NbFe<sub>2</sub>Au<sub>8</sub> (space group C2/m) by PET-OMat-S (machine-learned potential) → formation energy from the elements 0.04 eV atom⁻¹
PdNi<sub>2</sub>SnIn<sub>6</sub> (space group Pm) by r2SCAN → formation energy from the elements -0.13 eV atom⁻¹
NbCo<sub>5</sub> (space group Cmmm), spins ferromagnetic by AM05 (remark: doubtful: it includes the strain energy of another functional's geometry) → formation energy from the elements -0.08 eV atom⁻¹
AgBGeS<sub>4</sub> (space group I-4) by RPA@r2SCAN → formation energy from the elements -0.47 eV atom⁻¹
Cd2PbS3 (space group P-3m1) by r2SCAN → formation energy from the elements -0.69 eV atom⁻¹
VPd<sub>7</sub>Ge<sub>2</sub> (space group I4/mmm) by MS-B86bl (remark: doubtful: it includes the strain energy of another functional's geometry) → formation energy from the elements -0.46 eV atom⁻¹
GeSi8C (space group R3m) by PET-MAD-S 1.6 (machine-learned potential) → formation energy from the elements 0.20 eV atom⁻¹
Ca<sub>2</sub>AlBiO<sub>6</sub> (space group Fm-3m) by r2SCAN+rVV10 → formation energy from the elements -2.48 eV atom⁻¹
Sr3RhC3P2N (space group Pm) by r2SCAN → formation energy from the elements -0.46 eV atom⁻¹
Sr2SnH8 (space group C2/m) by RPA@r2SCAN → formation energy from the elements -0.15 eV atom⁻¹
intermetallic TaCoPt₂Al₄ (space group P4/mmm) by MACE-MPA-0 (machine-learned potential) → formation energy from the elements -0.57 eV atom⁻¹
BaSr<sub>2</sub>Zn<sub>4</sub> (space group Immm) by HSE06 → formation energy from the elements -0.16 eV atom⁻¹